DFT results

Task: estimate the B3LYP-D4/C-PCM result for the intermediate in the aqueous cleavage of the Si-O bond of Si(OH)3-OPO(OH)2 (a cluster model of phosphosilicate glass) by HF (3 further explicit waters, etchant at 1 mol/L, associative path; at this point: adduct).
Answer: Si–O(leaving group) distance 1.790 Å, silicon–fluorine distance in the new bond 1.718 Å and angle θ between the newly formed bond and the bond to the leaving group (LG) 179 deg